ZrSr6O8 (Fm-3m, #225); DD-RSH-CAM with spin-orbit coupling; calculated band gap: 6.91 eV
MoWTiO8 (P21, #4); r²SCAN+rVV10; shear modulus: 65 GPa; Young's modulus: 157 GPa
Al2O3 (Cmcm); r2SCAN; density: 3.12 g/cm³; cohesive energy: 6.39 eV/atom; vs lab value: Al2O3 (phase not stated): cohesive energy 3076 kJ/mol (298.15 K, enthalpy of atomisation at 298 K); Al2O3 (α (corundum), R-3c): density 3.96 g/cm³ (ceramic, 99.9% pure)
(0001) Ga2Ni2Ge2O9 surface (P-3c1, #165); r²SCAN+U; ionization energy: 6.13 eV
Ga7Fe16Sc6Ge (Fm-3m, #225); r2SCAN; energy of formation: -0.22 eV/atom
(110) PdKCsP2 surface (Cmcm, #63); r²SCAN+rVV10; ionization energy: 1.93 eV
Be2Si2C3 (I-4m2), temperature: 300, grain: 20; r²SCAN+rVV10; lattice thermal conductivity in its best direction at 300 K by the Boltzmann equation in r2SCAN: 78.81 W/(m K); mean lattice thermal conductivity with one isotope of each element at 300 K by the Boltzmann equation in r2SCAN: 72.69 W/(m K); share of the heat-carrying phonons' scattering that is by four-phonon collisions at 300 K by the Boltzmann equation in r2SCAN: 1.7 %; free path beyond which half of the heat is carried at 300 K by the Boltzmann equation in r2SCAN: 107.5 nm; lattice thermal conductivity along a at 300 K by the Boltzmann equation in r2SCAN: 78.81 W/(m K); lattice thermal conductivity along b at 300 K by the Boltzmann equation in r2SCAN: 78.81 W/(m K)
HgTe6 (C2, #5), temperature: 300; r²SCAN+rVV10; lattice thermal conductivity along c at 300 K by the Boltzmann equation in r2SCAN: 1.01 W/(m K)
(001) TaHf2AlO8 surface (I-42m, #121); PBEsol; surface energy: 1.21 J/m2
Cu5Ca (P6/mmm, #191); PBEsol; density: 6.84 g/cm³; energy above competing phases: -25 meV/atom; states at Fermi level: 0.41 per eV per atom
(001) MnCu2Ge surface (I4/mmm, #139); r2SCAN; surface energy: 1.12 J/m2
In3RhRuNiZr3 (P-6, #174); r2SCAN; net moment: 0.00 μB/atom
Ag4Ca3I10 (P-1, #2), gap: HSE06, wavelength: 193, period: 100, width: 30, height: 150; r²SCAN with the gap of HSE06, with independent particles; film's refractive index n at 193 nm: 2.28; film's extinction coefficient k at 193 nm: 1.03
Al2HgSiAs4 (I-42m, #121); r2SCAN; electronic permittivity by r2SCAN: 10.89
HfMnSi2Se6 (R3, #146); HSE06+D3; calculated band gap: 1.72 eV
CoScBC (P4/nmm, #129); PBEsol; bulk modulus: 193 GPa